| crystal | system | functional | remark | E_c (intrinsic, max. path slope, forward) [MV/cm] | intrinsic E_c from the steepest slope of the path (backward) [MV/cm] |
|---|---|---|---|---|---|
| polar orthorhombic (Pca21) Hf0.5Zr0.5O2 | (101) film, -2% biaxial strain, Hf16Zr16O64 SQS cell, homogeneous polarization switching via Pbcm with O crossing the cation planes | r2SCAN | the same calculation in r2SCAN+rVV10 missed its lab check; real films switch at far lower fields | 14.9 | 15.0 |